Computed values

Formula & System & Method & Remark & Bond dissociation energy D_0 [eV] \\
\hline
gas-phase dissociation butyrolactone → C4H5O2 (SMILES O=C1[CH]CCO1) + H & parent molecule: γ-butyrolactone & ωB97M-V//ωB97X-D3(BJ) & not checked against measurements & 4.01 \\
the gas-phase dissociation Si(OMe)3(OAc) → Si(OMe)2(OAc) + OCH3 & - & ωB97M-V//ωB97X-D3(BJ) & not checked against measurements & 4.97 \\
gas-phase dissociation As(tBu)Cl2 → As(tBu)Cl + Cl & - & PBE0-D3(BJ)//ωB97X-D3(BJ) & not checked against measurements & 3.35 \\
gas-phase MoCl5(NCO) fragmenting into MoCl4(NCO) and atomic chlorine & - & PBE0-D3(BJ)//ωB97X-D3(BJ) & not checked against measurements & 1.41 \\
the gas-phase dissociation CF3CHF → CF3CF + H & parent molecule: 1,2,2,2-tetrafluoroethyl radical & CCSD(T)//ωB97X-D3(BJ) & not checked against measurements & 4.06 \\
the gas-phase dissociation TeOCl2 → TeOCl + Cl & - & r2SCAN-D4//ωB97X-D3(BJ) & not checked against measurements & 2.66 \\
gas-phase dissociation InMe2(NEtMe) → InMe(NEtMe) + CH3 & - & PBE0-D3(BJ)//ωB97X-D3(BJ) & not checked against measurements & 2.61 \\
gas-phase dissociation CHCl=CHCl → CHClCCl + H & parent molecule: (Z)-1,2-dichloroethylene & PBE0-D3(BJ)//ωB97X-D3(BJ) & not checked against measurements & 4.49 \\